| compound | space group | system | functional | remark | highest power factor normalised by the relaxation time at 300 K [×10¹⁰ W/(m K² s)] | highest power factor normalised by the relaxation time at 600 K [×10¹⁰ W/(m K² s)] | highest power factor normalised by the relaxation time at 900 K [×10¹⁰ W/(m K² s)] |
|---|---|---|---|---|---|---|---|
| NaSr₂IO₆ | No. 14 | free holes | HSE06+SOC | The holes are so heavy that they may hop rather than move in bands, which the calculation assumes | 11 | 11 | 11 |